Computed values

An In atom (neighbours O at 2.06, 2.12 and 2.12 Å; nearest metal Zn at 3.10 Å; 1.82 Å from the defect) with the most spin in its sphere at an O vacancy (charge +1; the missing O was bonded to 1 In, 1 Ga and 1 Zn; nearest metals In at 1.8 Å, Zn at 2.0 Å, Ga at 2.8 Å, In at 3.6 Å and Zn at 4.0 Å) in a-InGaZnO₄ (low density, 4.75 g/cc) was studied in HSE06 on r2SCAN geometries (remark: a learned potential made the glass; this form is never the stable one in HSE06), where its N_s↑ − N_s↓ in the atom's PAW sphere equals 0.153 electrons, its α minus β p-electron population in the atom's PAW sphere equals 0.105 electrons and its spin-up minus spin-down d occupation in the atom's PAW sphere equals 0.005 electrons.